Computed values

Calculations on one Ti atom on free-standing graphene with a single C vacancy under 6% biaxial tensile strain (adatom at its adsorption site, supercell with 71 sheet atoms) with r2SCAN+rVV10 yield a work function on the adatom side of the sheet of 4.18 eV.
With rev-vdW-DF2, we obtain for Al adatom layer on Al/Sc-terminated Al₃Sc(111) (1.16 nm² surface supercell) (remark: lies above a mixture of thinner and denser layers in rev-vdW-DF2) a Φ(θ = 3.4 nm⁻²) of 4.30 eV, an average Bader charge per adsorbate at a coverage of 3.4 nm⁻² of 0.05 e, a Φ(θ = 5.2 nm⁻²) of 4.26 eV, an average Bader charge per adsorbate at a coverage of 5.2 nm⁻² of -0.06 e, a Φ(θ = 6.9 nm⁻²) of 4.18 eV and an average Bader charge per adsorbate at a coverage of 6.9 nm⁻² of -0.08 e.
With r2SCAN+rVV10, we obtain for Nb adatom (single atom) on defect-free freestanding graphene (adatom at its adsorption site, supercell with 72 sheet atoms) a work function on the adatom side of the sheet of 3.71 eV.
Calculations on an isolated 1.31 nm thick (100) slab of CoSi in P2₁3 (24 layers of atoms, each face ending in cobalt and silicon, cut 0.87 Å above the Co/Si layer beneath) with PBEsol on rescaled r2SCAN geometries (remark: this method missed its lab check on elements' work functions) yield a work function of 4.61 eV.
Calculations on CH₃ adsorbed on Ru(10-11) (0.93 nm² surface supercell) with rev-vdW-DF2 yield a Φ(θ = 10.8 nm⁻²) of 4.48 eV and an average Bader charge per adsorbate at a coverage of 10.8 nm⁻² of -0.26 e.
Calculations on CHC(ads) on IrAl(110), mixed Al–Ir termination (1.02 nm² surface supercell) with rev-vdW-DF2 yield a Φ(θ = 1.0 nm⁻²) of 4.89 eV, an average Bader charge per adsorbate at a coverage of 1.0 nm⁻² of -1.10 e, a Φ(θ = 2.0 nm⁻²) of 4.64 eV, an average Bader charge per adsorbate at a coverage of 2.0 nm⁻² of -1.11 e, a Φ(θ = 2.9 nm⁻²) of 4.38 eV and an average Bader charge per adsorbate at a coverage of 2.9 nm⁻² of -1.02 e.
Calculations on copper (100) surface, bare before adsorption, with 15.8 × 10¹⁴ Br atoms/cm² adsorbed (surface unit cell of 1.01 nm²) with rev-vdW-DF2//r2SCAN+rVV10 (remark: a rebuilt layer, which a real surface needn't reach; r2SCAN+rVV10 missed its lab check on level shifts) yield a work function Φ of 5.57 eV and a ΔΦ relative to the unmodified surface of 0.81 eV.
Calculations on pseudomorphic Al on Ti(0001) (2 monolayers) with r2SCAN+rVV10 (remark: the slab's magnetism may be an artefact) yield a work function Φ of 4.26 eV, a shortest adlayer–Ti(substrate) interatomic distance, first adlayer of 2.84 Å and an abs(ms) per atom in the topmost layer, Hirshfeld partitioning of 0.00 μB.
Calculations on an isolated 0.79 nm thick (101) slab of Al₃Ti in I4/mmm (D022 structure, 9 atomic layers, both faces Al-terminated and cut 0.87 Å above the next Al layer) with r2SCAN (remark: this method missed its lab check on elements' work functions) yield a work function of 4.05 eV.
With r2SCAN+rVV10, we obtain for rhodium (111) surface, bare before adsorption, with 4.0 × 10¹⁴ H atoms/cm² adsorbed (surface unit cell of 0.75 nm²) (remark: r2SCAN+rVV10's magnetism here may be an artefact; this method missed its lab check on level shifts) a work function Φ of 5.31 eV and a ΔΦ relative to the unmodified surface of 0.07 eV.
Calculations on an adlayer of CHC on Al-terminated θ-CuAl2(001) (1.46 nm² cell) with rev-vdW-DF2 (remark: the surface itself rearranges; lies above a mixture of thinner and denser layers in rev-vdW-DF2; may be far too high, as forms that rebuild the surface were set aside; the thin slab's top layer has slid) yield a Φ(θ = 6.8 nm⁻²) of 3.53 eV and an average Bader charge per adsorbate at a coverage of 6.8 nm⁻² of -2.55 e.
With r2SCAN+rVV10, we obtain for Br-covered RuAl(110) at a coverage of 4.0 Br atoms/nm², starting from the clean surface (surface unit cell of 1.00 nm²) (remark: r2SCAN+rVV10's magnetism here may be an artefact; this method missed its lab check on level shifts) a work function Φ of 4.89 eV and a ΔΦ relative to the unmodified surface of 0.06 eV.
With r2SCAN+rVV10, we obtain for epitaxial Pt strained to the in-plane lattice of Al(100) (2 ML film) a work function Φ of 5.86 eV, a shortest adlayer–Al(substrate) interatomic distance, first adlayer of 2.55 Å, an abs(ms) per atom in the topmost layer, Hirshfeld partitioning of 0.00 μB and a top-layer εd relative to EF of -1.79 eV.
Calculations on an adlayer of atomic O on Co/Si-terminated CoSi2(110) (1.21 nm² cell) with rev-vdW-DF2 yield a Φ(θ = 0.8 nm⁻²) of 5.20 eV, an average Bader charge per adsorbate at a coverage of 0.8 nm⁻² of -1.59 e, a Φ(θ = 2.5 nm⁻²) of 5.40 eV, an average Bader charge per adsorbate at a coverage of 2.5 nm⁻² of -1.59 e, a Φ(θ = 4.9 nm⁻²) of 5.53 eV and an average Bader charge per adsorbate at a coverage of 4.9 nm⁻² of -1.59 e.
With rev-vdW-DF2, we obtain for an adlayer of atomic N on Si-terminated MnP-type RhSi(011) (axes b < a < c) (1.58 nm² cell) (remark: the surface itself rearranges; at best metastable in rev-vdW-DF2) a Φ(θ = 13.9 nm⁻²) of 5.61 eV and an average Bader charge per adsorbate at a coverage of 13.9 nm⁻² of -1.61 e.
Calculations on oxygen adatom layer on the silicon-terminated NiSi₂(111) surface (1.15 nm² surface supercell) with rev-vdW-DF2 yield a Φ(θ = 0.9 nm⁻²) of 5.47 eV and an average Bader charge per adsorbate at a coverage of 0.9 nm⁻² of -1.35 e.
With rev-vdW-DF2, we obtain for phosphorus adatom layer on the silicon-terminated Mo₅Si₃(110) surface (1.01 nm² surface supercell) a Φ(θ = 8.0 nm⁻²) of 5.05 eV, an average Bader charge per adsorbate at a coverage of 8.0 nm⁻² of -0.64 e, a Φ(θ = 11.9 nm⁻²) of 4.97 eV, an average Bader charge per adsorbate at a coverage of 11.9 nm⁻² of -0.35 e, a Φ(θ = 13.9 nm⁻²) of 4.84 eV and an average Bader charge per adsorbate at a coverage of 13.9 nm⁻² of -0.31 e.
With r2SCAN+rVV10, we obtain for pseudomorphic Os on Pt(100) (3 monolayers) (remark: the program warned about an electronic state) a work function Φ of 5.30 eV, a shortest adlayer–Pt(substrate) interatomic distance, first adlayer of 2.71 Å, a net atomic charge from Bader analysis, per first-layer atom of 0.17 e, an abs(ms) per atom in the topmost layer, Hirshfeld partitioning of 0.48 μB and a top-layer εd relative to EF of -1.50 eV.
With rev-vdW-DF2, we obtain for an adlayer of SiH on Si-terminated ZrSi2(021) (axes c < a < b) (0.92 nm² cell) (remark: the surface itself rearranges) a Φ(θ = 13.1 nm⁻²) of 4.35 eV, an average Bader charge per adsorbate at a coverage of 13.1 nm⁻² of -0.12 e, a Φ(θ = 14.2 nm⁻²) of 4.54 eV and an average Bader charge per adsorbate at a coverage of 14.2 nm⁻² of -0.10 e.
With rev-vdW-DF2, we obtain for an adsorbate layer of OH on Al₃Ta(110) with Al termination (1.4 nm² surface supercell) (remark: the surface itself rearranges; lies above a mixture of thinner and denser layers in rev-vdW-DF2) a Φ(θ = 6.5 nm⁻²) of 3.31 eV, an average Bader charge per adsorbate at a coverage of 6.5 nm⁻² of -0.94 e, a Φ(θ = 8.6 nm⁻²) of 3.20 eV, an average Bader charge per adsorbate at a coverage of 8.6 nm⁻² of -0.94 e, a Φ(θ = 10.8 nm⁻²) of 3.11 eV and an average Bader charge per adsorbate at a coverage of 10.8 nm⁻² of -0.92 e.
With r2SCAN, we obtain for an isolated 3.08 nm thick (10-10) slab of MoP in P-6m2 (22 atomic planes, top and bottom surfaces differ, upper one terminated by P) (remark: this method missed its lab check on elements' work functions) an electron work function W, mean of the top and bottom sides of 4.78 eV.
With r2SCAN+rVV10, we obtain for pseudomorphic platinum on a single layer of WSe₂ (overlayer coverage Θ = 1 monolayer) a work function Φ of 5.19 eV, a shortest adlayer–Se(substrate) interatomic distance, first adlayer of 2.36 Å, a net atomic charge from Bader analysis, per first-layer atom of -0.09 e, an abs(ms) per atom in the topmost layer, Hirshfeld partitioning of 0.63 μB and a top-layer εd relative to EF of -1.77 eV.
Calculations on one Mg atom on free-standing monolayer 1T-TiS2 with one S vacancy in the upper face (where it lands from above, in a periodic sheet of 47 atoms) with r2SCAN+rVV10 yield a work function on the adatom side of the sheet of 5.15 eV.
Calculations on a free-standing 0.72 nm thick (010) film of PtSi in Pnma (4 atomic layers) with PBEsol on rescaled r2SCAN geometries (remark: this method missed its lab check on elements' work functions) yield a work function of 4.93 eV.
With r2SCAN, we obtain for a free-standing 1.24 nm diameter [111] nanowire of Nb in Im-3m (19 atoms per repeat) (remark: this method missed its lab check on elements' work functions; magnetic here, unlike the bulk, perhaps spuriously) a work function of 4.10 eV.
With RPBE on rescaled r2SCAN geometries, we obtain for a free-standing 0.42 nm diameter [001] nanowire of IrSi in Pnma (6 atoms per repeat, as Ir3Si3) (remark: this method missed its lab check on elements' work functions; partly reconstructed from the ideal cut; counted from a Fermi level inside its gap) a work function of 4.69 eV.
With r2SCAN, we obtain for a free-standing 1.78 nm thick (110) film of Mo in Im-3m (8 atomic layers) (remark: this method missed its lab check on elements' work functions) a work function of 4.60 eV.
With PBEsol, we obtain for an isolated 1.4 nm thick (110) slab of CoAl in Pm-3m (7 ML thick) (remark: this method missed its lab check on elements' work functions) a work function of 4.95 eV.
Calculations on an unsupported Ø 1.28 nm nanowire with [010] axial orientation, made of NiSi in Pnma (wire stoichiometry Ni₁₈Si₁₈, 36 atoms in the 1D unit cell) with RPBE on rescaled r2SCAN geometries (remark: this method missed its lab check on elements' work functions) yield a work function of 4.46 eV.
Calculations on an adlayer of IrCp on Ir(111) (1.03 nm² surface supercell) with rev-vdW-DF2 yield a Φ(θ = 3.9 nm⁻²) of 3.40 eV and an average Bader charge per adsorbate at a coverage of 3.9 nm⁻² of 0.04 e.
Calculations on a coherently strained Ag film on bare TiN(100) (3 ML film) with r2SCAN+rVV10 yield a work function Φ of 4.06 eV, a shortest adlayer–N(substrate) interatomic distance, first adlayer of 2.34 Å, a net atomic charge from Bader analysis, per first-layer atom of -0.05 e, an abs(ms) per atom in the topmost layer, Hirshfeld partitioning of 0.00 μB and a top-layer εd relative to EF of -4.32 eV.
With r2SCAN+rVV10, we obtain for F-covered TiN(100) at a coverage of 16.8 F atoms/nm², starting from the clean surface (surface unit cell of 0.71 nm²) (remark: a rebuilt layer, which a real surface needn't reach; the slab may be too thin) a work function Φ of 5.76 eV and a ΔΦ relative to the unmodified surface of 2.96 eV.